Simulation summary

amorphous In-Ga-Zn-O (In:Ga:Zn = 2:1:2), pristine / HSE06 on r²SCAN geometries (remark: such values missed their lab check; a learned potential made the glass) / ¹⁷O C_Q magnitude averaged over sites and over 7 quenched models: 3.40 MHz / mean absolute ¹⁷O quadrupolar coupling constant C_Q (minimum of 7 quenched samples): 3.18 MHz / largest site-averaged ¹⁷O C_Q magnitude among 7 quenched models: 3.58 MHz / 1σ scatter of the mean absolute C_Q = e²qQ/h of ¹⁷O over 7 quenched samples: 0.15 MHz / average absolute ⁶⁷Zn quadrupole coupling constant C_Q over 7 quenched models: 21.3 MHz / mean size of the quadrupole coupling C_Q of ⁶⁷Zn, lowest of 7 quenched samples: 19.2 MHz
amorphous In-Ga-Zn-O (In:Ga:Zn = 5:1:6), 90 O atoms, quenched sample no. 5, free of defects / LAK on r²SCAN geometries (remark: such values missed their lab check; a learned potential made the glass) / overall mean magnitude of the ¹⁷O NMR quadrupolar coupling C_Q: 2.86 MHz / ¹⁷O QCC C_Q (mean magnitude over the 24 oxygen atoms coordinated to 3 metal centers): 4.10 MHz / ¹⁷O QCC C_Q (mean magnitude over the 66 oxygen atoms coordinated to 4 metal centers): 2.41 MHz